MnCo5Ga6 (Immm, no. 71) | r2SCAN meta-GGA | mean Bader basin volume V_Bader of Mn 11.3 Å³ | mean Bader basin volume V_Bader of Co 12.2 Å³ | mean Bader basin volume V_Bader of Ga 12.0 Å³
C8H10ClN3O (P-1) | r2SCAN+rVV10 | effective mass of electrons 6.00 mₑ